First-principles data

## amorphous oxide of In and Zn in the atomic ratio 1:5, O atom (bonded to 1 In and 3 Zn; 3.59 Å from the defect) at an O vacancy (charge +2; the missing O was bonded to 4 Zn; nearest metals Zn at 1.9 Å, Zn at 2.2 Å, Zn at 2.5 Å, Zn at 2.5 Å and Zn at 3.3 Å)
LAK on r2SCAN geometries results
remark: such values missed their lab check; a learned potential made the glass
quadrupole coupling C_Q of ¹⁷O: -2.11 MHz